Computed values

Formula; Space group; Case; Functional; Remark; Result
Sn₂GeSeTe₂; P3m1, No. 156; (112̄0) surface plane, 4.3 Å film; revTPSS; -; electron affinity 3.77 eV
wurtzite MgS; -; (101̄0) surface plane, 3.5 Å film; r²SCAN; -; ionization energy 6.62 eV
ordered MnP₀.₅As₀.₅; Pmc2₁, No. 26; -; PET-OMat-S (machine-learned potential); -; volume 13.1 Å³/atom
TiMoP₂; Imm2, No. 44; -; PBEsol; -; bulk modulus 192 GPa
PdAs₂; Pa3̄, No. 205; (001) surface plane, 12.0 Å film; r²SCAN; -; density of states within about 0.2 eV of the Fermi level 0.257 states/eV per atom
ordered SnS₁.₇₅Se₀.₂₅; Pm, No. 6; antimony incorporated on the tin sublattice (Sb_Sn) (site 4 of 4), 1 in 8; r2SCAN+D3(BJ); doubtful: the moment doesn't fit the electron count, so bands are partly filled on this k-mesh; "net spin moment of the cell 0.557 μB; largest spin moment on one atom 0.092 μB"
TiAl₂; -; (001) film, about 12 Å thick, with Si for the outermost Al; LDA; -; work function 4.15 eV
HAlO₂; Cmc2₁, No. 36; neutral vacant oxygen site (Va_O) (4-fold site), 32-atom cell, from the pure elements; vdW-DF-C09; doubtful: it includes the strain energy of another functional's geometry; formation energy 7.30 eV
InAlNSb; P3m1, No. 156; (112̄0) surface plane, 3.9 Å film; PBEsol; -; computed smallest direct gap 1.502 eV
MoVSSe₃; P3m1, No. 156; neutral vanadium-on-molybdenum antisite, 24-atom cell; PBE+D3(BJ); -; "mean outward shift of the defect site's first shell of neighbours -0.045 Å; largest shift of a host atom 0.051 Å"
YCuZnP2; P3m1; -; PBEsol; -; "lattice constant a 3.921 Å; lattice constant c 6.455 Å"
In₂CuIrSn₂; R3̄m, No. 166; -; PBE; -; density of states within about 0.2 eV of the Fermi level 0.462 states/eV per atom
Hf₅C₂N₃; R3̄m, No. 166; (100) surface plane, 11.2 Å film; r²SCAN; doubtful: it includes the strain energy of another functional's geometry; surface energy 3.47 J/m2
CsBiF₆; R3̄, No. 148; (112̄0) surface plane, 4.1 Å film; PBE+D3(BJ); doubtful: it includes the strain energy of another functional's geometry; surface energy 0.16 J/m2
bunsenite (NiO); -; neutral vacant oxygen site (Va_O), 32-atom cell; PBE; doubtful; "mean outward shift of the defect site's first shell of neighbours -0.162 Å; largest shift of a host atom 0.162 Å"
In₃GaSe₃S; Cm, No. 8; sheet, 1 layer; LDA; -; mean electron effective mass 0.20 m_e
CrSiTe₃; R3̄, No. 148; gallium incorporated on the silicon sublattice (Ga_Si), 1 in 6; LDA; doubtful: it includes the strain energy of another functional's geometry; substitution energy 0.00 eV
TaWMo; Fmm2, No. 42; (010) surface plane, 6.9 Å film; PBE; -; "mean distance to the nearest neighbour 2.737 Å; distance between the film's outermost nuclei 4.684 Å; shortest distance between two atoms 2.709 Å"
NbMoAlC; P6̄m2, No. 187; neutral native carbon interstitial (Cᵢ), 32-atom cell; RPBE; -; density of states within about 0.4 eV of the Fermi level 0.470 states/eV per atom
ordered Sb₂S₁.₅Te₁.₅; -; neutral antimony-on-sulfur antisite (Sb_S) (6-fold site) in a sheet, 20-atom cell; PBE; -; work function 5.14 eV
B20 PtAl; P2₁3, No. 198; neutral boron interstitial defect (Bᵢ), 32-atom cell; PBEsol; -; density of states within about 0.4 eV of the Fermi level 0.192 states/eV per atom
AlBN₂; -; sheet; SevenNet-0 (machine-learned potential); doubtful: the cell and its end members may not have kept one structure; energy of mixing from BN and AlN as such sheets 265.6 meV/atom
TiWSi₄; F222, No. 22; -; PBEsol; -; volume 13.5 Å³/atom
RbAsF₆; R3̄, No. 148; -; HSE06@PBE; -; computed band gap 8.09 eV